First-principles data

ZrRhZnIn (F-43m), neutral Rh vacancy, 32-atom cell; r2SCAN+SOC; average DOS within approximately ±0.4 eV of the Fermi level: 0.389 states/eV per atom
zinc-blende ZnPo, (110) face, 15.5 Å film; GGA-PBEsol; ionisation energy: 4.65 eV
SnSiO4 (P63); WC (remark: doubtful: it includes the strain energy of another functional's geometry); mixing enthalpy with respect to P6322 SiO2 and P6322 SnO2: 11.24 meV atom⁻¹
Zr2Ge, (100) film, about 10 Å thick, with Ti for the outermost Zr; HSE; calculated band gap: 0.00 eV